Simulation summary

Calculations on Hg2STe3Zn2 (space group P3m1) with MACE-MPA-0+D3(BJ) (machine-learned potential) yield a volume of 29.6 Å³ per atom.

Calculations on Cu8Hg (space group I4/mmm) with HSE06 yield a formation energy of 0.03 eV per atom.

Calculations on KCoGaF6 (space group P312) with PET-OMat-S (machine-learned potential) yield a bulk modulus of 36 GPa.

With r²SCAN, we obtain for Co2GeRuSi2 (space group Amm2) (ε = +2% along [001], all other strain components zero) a magnetic moment of 0.31 μB per atom.